{"formula": "silicon (100) (clean p(2×2) asymmetric-dimer starting surface, HBr uptake 5.1 nm⁻²)", "case": "recoil ejection of SiHBr from the surface, 10.37 eV of recoil energy imparted along the outward normal to the entire SiHBr moiety, attached via 2 Si–Si bonds with its Si lying 2.12 Å beneath the topmost atom, 1.18 nm² simulation cell, 0 K, single run", "xc": "r²SCAN molecular dynamics", "max. SiHBr restoring force [eV/Å]": 3.62, "increase in SiHBr height at maximum force F_max [angstrom]": 1.23, "polar emission angle of SiHBr on clearing the surface [degrees]": 6, "lateral KE of the ejected SiHBr as it comes clear [eV]": 0.02, "rotation-vibration kinetic energy of the SiHBr fragment as it breaks free of the surface [eV]": 1.29, "kinetic energy in the slab upon escape of the SiHBr species [eV]": 1.29}